* β-Ge<sub>3</sub>N<sub>4</sub> (space group P6<sub>3</sub>/m), (0001)-oriented surface, 4.6 Å thick film: DFT (PBEsol) VBM depth below vacuum 6.1 eV
* PbSe (space group Cmcm), isolated sheet, 2-layer: rev-vdW-DF2 mean NN distance 2.831 angstrom, vertical distance between the top and bottom atoms 8.846 angstrom, mean interlayer distance 5.995 angstrom
* NbSnS<sub>2</sub> (space group P6<sub>3</sub>/mmc), Vac<sub>Nb</sub><sup>0</sup>, 32-atom supercell, referenced to the pure elements: DFT (PBEsol) (remark: doubtful: it includes the strain energy of another functional's geometry) E<sub>form</sub> 5.5 eV
* BaSr<sub>2</sub>ZrTi<sub>2</sub>O<sub>9</sub> (space group P-3m1): DFT (PBEsol) average high-frequency dielectric constant 5.768, long-wavelength index of refraction (isotropic average) 2.402, birefringence n<sub>∥</sub> − n<sub>⊥</sub> relative to the optic axis -0.005
* BiSbTe<sub>3</sub>, I<sub>Te</sub> (next to 1 Bi and 2 Sb) in a sheet, 1 out of 12: DFT (PBE) computed widest gap in the density of states around E<sub>F</sub> 0.651 eV, computed ε(lowest unoccupied) − ε(highest occupied) 0.000 eV
* Ba<sub>2</sub>InBi (space group Amm2), (110)-oriented surface, 3.6 Å thick film: PET-OMAD-S (machine-learned potential) surface energy per unit area 0.4 J m⁻²
* Fe3Ni2 (space group C2/m), (100) surface, 11.3 Å film: DFT (LDA) (remark: doubtful: the cells may differ in a second way, such as a distortion that only some of them made, so their differences needn't come from the stated change) magnetic moment per atom 1.8 μB/atom
* ordered ZrS<sub>1.5</sub>Te<sub>0.125</sub>Se<sub>0.375</sub>, isolated sheet: DFT (PBE) CBM depth below vacuum 5.2 eV
* TiGeSb (space group P4/nmm), (100) surface, 5.5 Å film: DFT (PBEsol) DOS near E<sub>F</sub> (about ±0.2 eV) 0.913 states/eV per atom
* ordered Hg<sub>0.8</sub>Zn<sub>0.2</sub>Se (space group R3m), (11-20)-oriented surface, 6.4 Å thick film: DFT (PBEsol) mean NN distance 2.544 angstrom, vertical distance between the film's topmost and bottommost nuclei 4.733 angstrom, shortest nearest-neighbor distance 2.387 angstrom
* Ta<sub>2</sub>NbC<sub>3</sub> (space group P-3m1), (10-10)-oriented surface, 11.0 Å thick film: DFT (PBE) DOS near E<sub>F</sub> (about ±0.2 eV) 0.415 states/eV per atom
* CdSnAs<sub>2</sub> (space group R-3m), (11-20)-oriented surface, 7.9 Å thick film: DFT (LDA) work function Φ 4.8 eV